{"formula": "tetragonal Al2Cu", "sg": "I4/mcm, tetragonal", "case": "N at a vacancy trap on the Cu sublattice, N coordination: 4 Al, incl. E_f(V_Cu) vs. elemental Cu, N source: NH3, H2 released", "xc": "RPBE on rescaled r2SCAN geometries", "remark": "not checked against measurements", "dissolution energy neglecting zero-point vibrations [eV]": 0.84, "solution energy E_sol with r²SCAN ZPE [eV]": 0.44}
{"formula": "cubic HfN", "sg": "Fm-3m, cubic", "case": "F at an interstitial site (F_i), ground-state configuration, F adjacent to 4 Hf and 4 N, F2 gas as the F reservoir", "xc": "RPBE on rescaled r2SCAN geometries", "remark": "not checked against measurements", "dissolution energy neglecting zero-point vibrations [eV]": 0.70, "solution energy E_sol with r²SCAN ZPE [eV]": 0.78}
{"formula": "Ru_i in amorphous Si4O5N2", "case": "charge state 0, averaged over the lowest-energy site in each cell", "xc": "PBEsol on r2SCAN geometries", "remark": "not checked against measurements; a learned potential made the glass", "solution energy relative to bulk Ru [eV]": 3.58, "insertion energy relative to an isolated Ru atom [eV]": -4.19}
{"formula": "cubic Mo", "sg": "Im-3m, cubic", "case": "B bound to a monovacancy, B coordinated by 13 Mo, vacancy formation energy included, B from B2H6 releasing H2", "xc": "PBEsol on rescaled r2SCAN geometries", "remark": "not checked against measurements", "dissolution energy neglecting zero-point vibrations [eV]": 1.95, "solution energy E_sol with r²SCAN ZPE [eV]": 1.55}
{"formula": "interstitial La in a-SiCN:H with 39 at.% H", "case": "charge state 0, averaged over the lowest-energy site in each cell", "xc": "DFT (r2SCAN)", "remark": "not checked against measurements; the glass is a bond-switching model", "solution energy relative to bulk La [eV]": -0.25, "insertion energy relative to an isolated La atom [eV]": -4.18}
{"formula": "cubic Al2Au", "sg": "Fm-3m, cubic", "case": "H at an interstitial site (H_i), lowest-energy site, H referenced to gas-phase H2", "xc": "r2SCAN+rVV10 on rescaled r2SCAN geometries", "remark": "not checked against measurements", "dissolution energy neglecting zero-point vibrations [eV]": 1.00, "solution energy E_sol with r²SCAN ZPE [eV]": 1.05}
{"formula": "carbon-doped oxide (SiCOH) with one CH3 per Si (amorphous Si22C22O33H66 model)", "case": "one H2 molecule, most favorable site in one cell, center to nearest glass atom 2.37 Å before insertion, shortest contact after insertion 2.50 Å for H–H", "xc": "PBE0-D3(BJ) on r2SCAN+rVV10 geometries", "remark": "not checked against measurements; the glass is a bond-switching model", "ΔE_sol (free gas → dissolved state, negative if exothermic) [eV]": -0.10}
{"formula": "interstitial Y impurity in hydrogenated silicon nitride dielectric (amorphous SiN:H, [H] = 20 at.%)", "case": "charge state 0, averaged over the lowest-energy site in each cell", "xc": "HSE06 on r2SCAN geometries", "remark": "not checked against measurements; the glass is a bond-switching model; the guest binds to a flaw of the glass in some cells", "insertion energy relative to an isolated Y atom [eV]": -4.68}